DFT results

A 2D sheet of MoReS<sub>4</sub> (uniaxial ε = +1% along the shortest lattice translation) was studied in DFT (r2SCAN), where its lowest optical phonon at the zone centre (negative if imaginary) equals 126.2 cm⁻¹.